{"formula": "Si at the Σ11 (332)[1-10] symmetric tilt grain boundary in fcc Al", "case": "0.89 solute atoms per nm²", "xc": "RPBE", "remark": "the same calculation in r2SCAN missed its lab check", "E_seg at the most stable site (reference: most stable site in bulk Al, negative = bound) [eV]": -0.24}